With DFT (r2SCAN), we obtain for C2HfV2 [C2/m] (C2/m order) an electronic density of states near the Fermi level (within about 0.4 eV) of 0.524 states/eV per atom and an energy difference ΔE with respect to the Immm ordered configuration of 155.2 meV atom⁻¹.